Computed values

Q: What does r²SCAN give for a regular Si-Si bond with added H and OH near the interface of SiO2 on Si(001) (0.2 Å into the amorphous SiO2 from interface 2) (remark: one site in one model; its depth differs with its charge; this method missed its lab check)?
A: The O–H bond length in charge state 0 is 0.960 Å, the O-H stretch harmonic vibrational frequency in the 0 charge state is 3841 cm^-1, the anharmonic O–H stretch-mode frequency at charge state 0 is 3674 cm^-1, the harmonic O-D bond-stretching wavenumber, charge state q = 0 is 2796 cm^-1 and the anharmonic fundamental O–²H stretch wavenumber, charge state 0 is 2707 cm^-1.

Q: What does r²SCAN give for a V_O carrying 2 extra H atoms near the Al<sub>2</sub>O<sub>3</sub>/GaN(0001) heterointerface (2.7 Å into the amorphous Al2O3 from interface 1, the Ga face, (0001), of GaN against Al2O3) (remark: one site in one model; this method missed its lab check)?
A: The O–H bond length in charge state +2 is 0.973 Å, the O-H stretch harmonic vibrational frequency in the +2 charge state is 3656 cm^-1, the anharmonic O–H stretch-mode frequency at charge state +2 is 3482 cm^-1, the harmonic O-D bond-stretching wavenumber, charge state q = +2 is 2662 cm^-1 and the anharmonic fundamental O–²H stretch wavenumber, charge state +2 is 2568 cm^-1.

Task: estimate the r²SCAN result for a Ge dangling bond (backed by two Si and one Ge) with added OH near the interface of SiO2 on relaxed Si0.25Ge0.75(001) (0.9 Å into the Si0.25Ge0.75 from interface 1) (remark: one site in one model; this method missed its lab check).
Answer: O–H bond length in charge state 0 0.963 Å, O-H stretch harmonic vibrational frequency in the 0 charge state 3794 cm^-1, anharmonic O–H stretch-mode frequency at charge state 0 3626 cm^-1, harmonic O-D bond-stretching wavenumber, charge state q = 0 2762 cm^-1 and anharmonic fundamental O–²H stretch wavenumber, charge state 0 2672 cm^-1

Task: estimate the r²SCAN result for an As dangling bond (backed by two Ga and one Al) with added OH near the interface of Al2O3 on As-terminated GaAs(001) (1.0 Å into the GaAs from interface 2, the lower As-terminated (001) face of GaAs against Al2O3) (remark: one site in one model; the passivant also bonds to other atoms; this method missed its lab check).
Answer: O–H bond length in charge state 0 0.995 Å, O-H stretch harmonic vibrational frequency in the 0 charge state 3095 cm^-1, anharmonic O–H stretch-mode frequency at charge state 0 2692 cm^-1, harmonic O-D bond-stretching wavenumber, charge state q = 0 2253 cm^-1 and anharmonic fundamental O–²H stretch wavenumber, charge state 0 2045 cm^-1